Simulation summary

Formula	Space group	Case	Functional	Remark	Elastic stiffness c12 [GPa]	Elastic stiffness c13 [GPa]	Elastic stiffness c33 [GPa]	Elastic stiffness c44 [GPa]	Largest local spin magnetic moment μ$_{spin}$ [Bohr magnetons]	Polycrystalline Poisson's ratio ν (Hill average)
FeV$_2$	I4/mmm, #139	-	r²SCAN	doubtful	87.97	97.50	300.8	103.9	2.044	0.248
AlGaMn$_2$	P4/mmm, #123	-	GGA-PBEsol	-	166.1	148.8	232.8	97.43	1.840	0.367
Co$_2$NbPt	P4/mmm, #123	in the unit cell of VCo$_2$Pt	r²SCAN	-	286.3	221.7	428.6	199.3	0.726	0.277
MnSe	P6$_3$/mmc, #194	-	GGA-PBEsol	not the ground state	36.20	25.76	82.38	39.18	3.544	0.229